{"compound": "CsInCl4", "space_group": "P42/nmc", "system": "at 2 GPa", "method": "PBEsol", "electron effective mass m* [m₀]": 0.51}
{"compound": "O6Pb2SnTi", "space_group": "Fm-3m, cubic", "system": "(001)-plane biaxial strain: -2.25%", "method": "PBE", "electron effective mass m* [m₀]": 0.26}
{"compound": "HfN4Si2", "space_group": "P2_1/m, monoclinic", "method": "GFN1-xTB (tight binding)", "remark": "doubtful", "electron effective mass m* [m₀]": 5.16}
{"compound": "h-BN", "system": "uniaxial strain ∥ [0001]: +1%", "method": "rev-vdW-DF2", "electron effective mass m* [m₀]": 0.54}
{"compound": "CuO3Ta", "space_group": "R-3c, rhombohedral", "method": "PBE", "electron effective mass m* [m₀]": 0.58}
{"compound": "GaNbO6Pb2", "space_group": "P4/mmm, tetragonal", "system": "biaxially strained by +1% in the (100) plane, cell otherwise fixed", "method": "PBEsol", "remark": "doubtful", "electron effective mass m* [m₀]": 0.41}
{"compound": "Cd4Mg4SeTe7", "space_group": "P3m1, trigonal", "method": "PBEsol", "electron effective mass m* [m₀]": 0.11}
{"compound": "Hf3S6Se2Zr", "space_group": "Pm, monoclinic", "system": "(001)-plane biaxial strain: +1.5%", "method": "r2SCAN+rVV10", "electron effective mass m* [m₀]": 0.57}
{"compound": "Sc2GaAlO6", "space_group": "P-6m2", "system": "at 16 GPa", "method": "PBE", "electron effective mass m* [m₀]": 0.63}
{"compound": "GaInS2", "system": "nanosheet", "method": "LDA", "electron effective mass m* [m₀]": 0.21}
{"compound": "Al4GaIn2P7", "space_group": "Imm2, orthorhombic", "method": "PBE", "remark": "doubtful", "electron effective mass m* [m₀]": 0.39}
{"compound": "O3W", "space_group": "Im-3, cubic", "method": "PBE", "remark": "doubtful", "electron effective mass m* [m₀]": 0.24, "experimental value": "O3W (P21/c): electron mass 0.9 m_e (298 K, approximate value)"}
{"compound": "Ge2N8Si3Sn", "space_group": "C2/m, monoclinic", "method": "LDA", "electron effective mass m* [m₀]": 0.34}
{"compound": "LaO6Sn2Ta", "space_group": "Pmm2, orthorhombic", "method": "PBEsol", "electron effective mass m* [m₀]": 0.38}
{"compound": "Pb5SnS4Se2", "space_group": "C2/m", "system": "+3% uniaxial strain along [010]", "method": "r2SCAN", "electron effective mass m* [m₀]": 0.16}
{"compound": "Al2As3Ga2P", "space_group": "Cm, monoclinic", "system": "uniaxial strain ∥ [100]: +1%", "method": "PBE+D4", "electron effective mass m* [m₀]": 0.09}